Simulation summary

We ran PBE0-D3(BJ)/SMD//B3LYP-D4 on NH3-promoted Si–N hydrolysis of the silicon nitride model cluster Si(NH2)F2-N(SiH3)2 in water (explicit solvation by 3 further H2O, 1 mol dm⁻³ etchant, by an associative mechanism) (remark: this method missed its lab check) and found that its Gibbs energy of the product complex relative to the separated reactants (25 °C) is -50.8 kJ/mol.